Calculated properties

DFT (r2SCAN) run on β-Ga₂O₃ (space group C2/m) doped with 1.6×10²¹ cm⁻³ Mn (4.17% substitution on the Ga sublattice), ordered neutral dopants, site CN = 6 (O neighbors), undoped-host lattice (r2SCAN), site sym. m, w/o SOC (remark: not checked against measurements; another form is close in energy, and other methods may prefer it; other states lie between the host-like edges) finished: theoretical gap between the doped cell's filled and empty bands (at the sampled k-points) = 0.732 eV
LAK on r²SCAN geometries run on MgZnO₂:Ge (space group Pmc2₁) with Ge substituting 6.25% of Zn, [Ge_Zn] = 1.3×10²¹ cm⁻³, chemically ordered alloy, supercell of neutral dopants, lattice constants from undoped r2SCAN, m dopant site, SOC not included (remark: not checked against measurements; another form is close in energy, and other methods may prefer it) finished: theoretical gap between the doped cell's filled and empty bands (at the sampled k-points) = 1.671 eV
LAK on r²SCAN geometries run on O_P-doped InAlP₂ (P-4m2) at 6.25% site fraction, 1.4×10²¹ O/cm³, ordered alloy supercell, periodic charge-neutral doping, pristine r2SCAN lattice constants, SOC not included (remark: not checked against measurements; other states lie between the host-like edges) finished: theoretical gap between the doped cell's filled and empty bands (at the sampled k-points) = 0.452 eV
HSE06 on r²SCAN geometries run on Zn2SnO4 (P4122) with Ge on 12.5% of the Zn sites (3.1×10²¹ cm⁻³), periodic array of neutral dopants, site beside 4 O, at the undoped r2SCAN lattice, site symmetry 2, no spin-orbit coupling (remark: not checked against measurements; another form is close in energy, and other methods may prefer it) finished: theoretical gap between the doped cell's filled and empty bands (at the sampled k-points) = 1.481 eV